First-principles data

Crystal  Symmetry  System  Method  Near-Fermi-level density of states (DOS, window half-width ≈ 0.2 eV) [states/eV per atom]
SrAlSi  Cmcm, No. 63  on the lattice of CaAlSi  HLE17  0.484
SrCa$_2$Zn$_2$  Cmmm, No. 65  -  SOGGA  0.896